Computed values

We ran PET-OMAD-S (machine-learned potential) on Pb₃SeSnTe₃ in P4/mmm and found that its E_form is -0.38 eV per atom.
When AuInPd in F4̄3m is calculated with r2SCAN meta-GGA (remark: doubtful: it includes the strain energy of another functional's geometry), the E_form is -0.19 eV per atom.
When GaIn₂Sb₃ in Cc is calculated with DFT (PBEsol), the E_form is -0.08 eV per atom.
We ran PBE+D3(BJ) on AlB7N8 in P-6m2 and found that its E_form is -1.06 eV per atom.